Calculated properties

AlFeF5 (space group Immm) by RPBE → largest on-site spin moment 3.563 Bohr magnetons